{"compound": "C3 In2 N6", "space_group": "R-3c", "method": "the Bethe-Salpeter equation for an X-ray absorption spectrum (on r²SCAN's bands)", "X-ray absorption cross section at the first maximum of the nitrogen K edge from the Bethe–Salpeter equation [Mb]": 2.21}
{"compound": "Cu2 Ni1 O6 Te1", "space_group": "Ibca", "system": "temperature: 300", "method": "Boltzmann equation in r²SCAN+U", "remark": "without scattering by spins", "average κ_lat (r2SCAN+U, 300 K) [W m⁻¹ K⁻¹]": 1.66, "smallest principal value of the lattice thermal conductivity tensor at 300 K from the Boltzmann transport equation with r²SCAN+U [W m⁻¹ K⁻¹]": 1.63, "lattice thermal conductivity anisotropy κ_max/κ_min at 300 K (r2SCAN+U, BTE)": 1.04}
{"compound": "KNa2", "space_group": "P63/mmc", "method": "linear response in r²SCAN", "electron-phonon coupling constant": 0.18}
{"compound": "Ga2GeO5", "space_group": "I41/amd", "system": "(001) surface", "method": "DFT (r2SCAN)", "VBM depth below vacuum [eV]": 7.98}
{"compound": "Sc3 Si1 Te2", "space_group": "C2/m", "system": "(131) surface", "method": "r²SCAN+rVV10", "vacuum work function [eV]": 3.70}
{"compound": "As4 Cd1 In4 Se1", "space_group": "Cm", "method": "hybrid DFT (HSE06)", "theoretical minimum direct energy gap [eV]": 0.58}
{"compound": "Cl6 Cr1 Cs2 Na1", "space_group": "Fm-3m", "method": "hybrid DFT (HSE06)", "birefringence at 193 nm from the HSE06 band structure": 0.023, "HSE06 refractive index at 193 nm": 1.79}
{"compound": "Mn2 Sc1", "space_group": "Cmcm", "method": "DFT (r2SCAN)", "volume [Å3/atom]": 16.7}
{"compound": "Cu2 Mg1 S4 Si1", "space_group": "I-42m", "method": "TASK", "theoretical smallest vertical gap minus fundamental gap at the TASK level [eV]": 0.00}
{"compound": "Al3 Ni4 Ta1", "space_group": "R-3m", "method": "r²SCAN, Reuss's bound at 300 K", "r2SCAN Reuss-averaged bulk modulus at 300 K [GPa]": 179.3}
{"compound": "Cd1 Ga1 S1 Sb1", "space_group": "Pmn21", "method": "r²SCAN+rVV10", "G [GPa]": 25, "Young modulus [GPa]": 65}
{"compound": "Sn2TeS2", "space_group": "Ama2", "method": "hybrid DFT (HSE06)", "theoretical band-gap energy [eV]": 0.00}